Computed values

At the r²SCAN level, Co on an Al site at the Σ7 (321)[$\bar{1}$11] symmetric tilt grain boundary of CsCl-structured RuAl (substituting for Al 2.3 Å from the boundary plane, one solute atom per 1.00 nm²) (remark: not checked against measurements) shows an energy of the segregated solute minus that of the solute on a substitutional site in bulk RuAl of -0.06 eV.